Calculated properties

Compound  Symmetry  System  Method  Density of electronic states g(E) within roughly 0.4 eV on either side of the Fermi level [states/eV per atom]
C5HfTa2V2  R3m, no. 160  -  HSE06  0.237
C3In2N3Ti8  P-3m1, no. 164  Al-for-In substitution (AlIn), dopant: Al, 25%  HSE06  0.256
Nb5PdTa2  I4/mmm, no. 139  neutral Nb-on-Pd antisite defect (NbPd), supercell of 32 atoms  PBEsol  1.063
InNi2Sn  Pmm2, no. 25  neutral vacancy on the Sn sublattice (VSn) (site 3 of 3), supercell of 24 atoms  HSEsol  0.411
Mg3Ni4P4  C2/m, no. 12  -  r²SCAN+rVV10  0.398
La2RuPt3P4  P-4m2  neutral P interstitial, 30-atom cell  HSE06  0.248
AlC2Ta2W  P3m1, no. 156  -  r²SCAN+SOC  0.394
N7NbTi5Zr  Cm, no. 8  Se-for-N substitution (SeN) (site 1 of 7), substituted fraction x = 1/21  r²SCAN  0.422